1. Pd2Tl3 in P-3m1, -0.8% biaxial strain in the (10-10) plane: DFT (PBEsol) electronic density of states near the Fermi level (within about 0.2 eV) 0.281 states/eV per atom, strain energy per atom 1.037 meV atom⁻¹, avg. in-plane stress (+ = tension) -0.989 GPa
2. BCaCu in P-6m2: DFT (PBEsol) (remark: without LO-TO splitting) top zone-centre optical mode 419 cm^-1
3. ClO2Rb in C2/c: HSE06 hybrid DFT volume per atom 24.9 Å³ per atom
4. FGaMoO4 in P4/nmm, at 12 GPa: evGW@r²SCAN calculated E_gap 6.44 eV
5. stannite Cu2HgSiTe4 in I-42m: HSE06 hybrid DFT calculated min. direct gap 0.840 eV
6. F6PdSr in Fm-3m, +1% isotropic strain within the (001) plane: r2SCAN meta-GGA strain energy per atom 1.685 meV atom⁻¹, avg. in-plane stress (+ = tension) 1.306 GPa
7. F6ScTl in R-3: PET-MAD-S 1.6 (machine-learned potential) volume per atom 15.3 Å³ per atom
8. MoRhP in P-62m: r2SCAN meta-GGA D_calc 9.356 g/cm^3, mean nearest-neighbour (NN) spacing 2.314 Å, length of lattice vector a 6.017 Å, cell parameter along the c axis 3.903 Å, avg. NN distance at the Mo site (11 neighbors) 2.752 Å
9. GeMoSi in I4mm: TPSS volume per atom 14.1 Å³ per atom
10. BaC2Co2 in I4/mmm: r2SCAN meta-GGA D_calc 6.969 g/cm^3, mean nearest-neighbour (NN) spacing 2.163 Å, length of lattice vector a 3.398 Å, cell parameter along the c axis 11.52 Å, avg. NN distance at the Co site (4 neighbors) 1.927 Å
11. As2CsK2RbZn in R3m: HSE06 hybrid DFT calculated min. direct gap 1.318 eV, hole effective mass m_h* harmonically averaged over directions 1.455 mₑ
12. F6LiRu in P312, +3% isotropic strain within the (11-20) plane: HSE06 hybrid DFT net magnetization 0.38 Bohr magnetons per atom
13. Al3InP2Sb2 in P3m1, uniaxial [1-100] strain of +0.5%: HSE06 hybrid DFT calculated min. direct gap 0.784 eV, strain energy per atom 0.196 meV atom⁻¹, applied uniaxial stress (σ > 0 for tension) 0.482 GPa
14. ordered Mg0.25Cd0.75Te in I-42m: HSE06 hybrid DFT calculated E_gap 1.94 eV
15. HgS2Te3Zn4 in R3m: Stillinger-Weber (force field) (remark: without LO-TO splitting) top zone-centre optical mode 412 cm^-1
16. Y2AuAg in Fm-3m: optPBE-vdW calculated E_gap 0.00 eV
17. CdHg3Se3Te in R3m: DFT (PBEsol) bulk modulus B 48 GPa
18. MoN in P63/mmc: r²SCAN-L electronic density of states near the Fermi level (within about 0.2 eV) 0.386 states/eV per atom
19. CsRbLi2SnSe4 in P2: r2SCAN meta-GGA calculated min. direct gap 2.366 eV
20. CsF6HgY in P312, uniaxial strain ∥ [0001]: +2%, transverse dimensions constant: r2SCAN meta-GGA static dielectric constant ε_0 6.9
21. CFe2Si2Y2 in C2/m: HSE06 hybrid DFT lowest q = 0 optical phonon frequency ν_opt (minus sign if imaginary) 157.3 cm^-1
22. Ta2MoAsP2 in Amm2: DFT (PBEsol) volume per atom 15.5 Å³ per atom
23. CdSSe3Te2Zn5 in Cm: Stillinger-Weber (force field) polycrystalline transverse sound velocity 2.434 km/s, Debye temperature from elastic constants 277.2 K
24. Co2GaHf in Fm-3m: LDA (VWN) net magnetization 0.21 Bohr magnetons per atom [experimental value: saturation moment per atom = 0.135 μB (at 4.2 or 5 K)]